reaction MoH2Cp2* → MoH2(Cp)* + (Cp)* on Mo(110) precovered with 11.4 O per nm², 1.75 nm² cell by RPBE//rev-vdW-DF2 (remark: the layer has a lower arrangement that the search missed; the barrier may be far too high, as the path may not begin at the reactant's lowest pose) => energy of the activated complex relative to the reactant in the gas phase 2.73 eV
reaction Ru(EtCp)2* → Ru(EtCp)* + (EtCp)* on Ru(0001) precovered with 5.0 O per nm², 1.59 nm² cell by RPBE//rev-vdW-DF2 (remark: a lower path, on which other bonds change too, may exist; the path may rise further; any barrier to entering the layer is left out; only an estimate, as no saddle converged) => energy of the activated complex relative to the reactant in the gas phase 2.83 eV